## TaHf2S4Se2 (space group Cm)
MS0 results
remark: doubtful: it includes the strain energy of another functional's geometry
formation energy: -1.18 eV atom⁻¹

## orthorhombic Au₃In₅Sn (space group No. 44)
HSE06 results
remark: doubtful: it includes the strain energy of another functional's geometry
formation energy: -0.24 eV atom⁻¹